Simulation summary

Within DFT (r2SCAN), W₂ZnCuSr₄O₁₂ in #83 is found to have a maximum on-site magnetic moment of 0.71 μ_B, a magnetisation μ_0M of 0.00 T and an energy advantage of parallel spin alignment over the best alternative arrangement of -2 meV per magnetic atom.